Simulation summary

1. LaTh2C2 [P-3m1]: r2SCAN+rVV10 total magnetic moment per atom 0.15 μB/atom
2. Sc5NiSi2 [Ima2]: r2SCAN total magnetic moment per atom 0.07 μB/atom
3. Gd3Ta2N6 [I4/mmm]: r2SCAN total magnetic moment per atom 0.00 μB/atom
4. antimony(V) chloride [C2/m]: r2SCAN+D4 total magnetic moment per atom 0.00 μB/atom
5. BHS [R-3]: r2SCAN total magnetic moment per atom 0.00 μB/atom
6. Au2Ga2Bi [P-3m1]: r2SCAN total magnetic moment per atom 0.00 μB/atom
7. Cs2LiLaSb2 [P-4m2]: r2SCAN total magnetic moment per atom 0.00 μB/atom
8. Nb2V4O13 [Cm]: r2SCAN total magnetic moment per atom 0.21 μB/atom
9. Cs2C12(C2O4) [P-1]: r2SCAN+rVV10 total magnetic moment per atom 0.00 μB/atom
10. Y3BiS6 [Pm]: r2SCAN+D4 total magnetic moment per atom 0.00 μB/atom
11. magnesium tellurite [P6322]: r2SCAN+rVV10 total magnetic moment per atom 0.00 μB/atom
12. Na4Sn3S8 [C2/c]: r2SCAN total magnetic moment per atom 0.00 μB/atom
13. K2AgAuCl6 [C2/m]: r2SCAN+rVV10 total magnetic moment per atom 0.00 μB/atom
14. Mn2TlAsTe [P4/mmm]: r2SCAN+rVV10 total magnetic moment per atom 0.00 μB/atom
15. LiGeN [P3m1]: vdW-DF-cx total magnetic moment per atom 0.00 μB/atom
16. RbAlS2 [I-4]: r2SCAN+rVV10 total magnetic moment per atom 0.00 μB/atom
17. cadmium pyrosulfate [P1]: r2SCAN total magnetic moment per atom 0.00 μB/atom
18. VRe3Ru2 [P-62m]: r2SCAN total magnetic moment per atom 0.19 μB/atom
19. CsAu(CN)2 [R-3m]: r2SCAN+rVV10 total magnetic moment per atom 0.00 μB/atom
20. uranium(V,VI) oxide [Cmcm]: r2SCAN+U total magnetic moment per atom 0.00 μB/atom
21. CsPd2AuS4 [C2/m]: r2SCAN+rVV10 total magnetic moment per atom 0.00 μB/atom
22. NiFe2F6 [P1]: r2SCAN+U total magnetic moment per atom 0.67 μB/atom
23. Na2NbO2 [P63/mmc]: r2SCAN total magnetic moment per atom 0.00 μB/atom
24. CeThC [P4/nmm]: r2SCAN total magnetic moment per atom 0.00 μB/atom
25. CsTaO3 [C2/m]: PBE total magnetic moment per atom 0.00 μB/atom
26. TiTa5Be2B [Fmm2]: r2SCAN total magnetic moment per atom 0.00 μB/atom
27. LiYTiO4 [Pbcm]: r2SCAN total magnetic moment per atom 0.00 μB/atom
28. CsSb3F10 [Cm]: r2SCAN total magnetic moment per atom 0.00 μB/atom
29. RhSn [P63/mmc]: r2SCAN total magnetic moment per atom 0.00 μB/atom
30. SrHf(BO3)2 [P21/m]: r2SCAN total magnetic moment per atom 0.00 μB/atom
31. ordered Rb0.5K0.5InSe2 [P4/mcc]: r2SCAN+rVV10 total magnetic moment per atom 0.00 μB/atom
32. Y2ReOs3 [P63/mmc]: PBE total magnetic moment per atom 0.00 μB/atom